GGA-PBEsol run on NaCl-type uranium antimonide, (001)-oriented surface, film 15.2 angstroms in thickness finished: work function φ = 3.86 eV
GGA-PBEsol run on tetragonal LaIr₄Ge₆ (I-42m), (001)-oriented surface, film 4.5 angstroms in thickness finished: work function φ = 4.82 eV
r²SCAN run on orthorhombic CaIrIn₂ (Cmcm), (010)-oriented surface, film 10.4 angstroms in thickness finished: work function φ = 2.71 eV
GGA-PBEsol run on Co2AgAl (P3m1), (11-20) surface, 5.4 Å film finished: work function φ = 4.34 eV